First-principles data

trigonal InMn₈Hf₃ in P3m1 by DFT-r2SCAN → net magnetic moment μ 0.00 Bohr magnetons per atom
rhombohedral VTl₂RbCl₆ in R-3 by r²SCAN+U+rVV10 → net magnetic moment μ 0.20 Bohr magnetons per atom